r2SCAN gives Ba2LuO6Ta in Fm-3m, No. 225 a r2SCAN high-frequency relative permittivity of 4.35.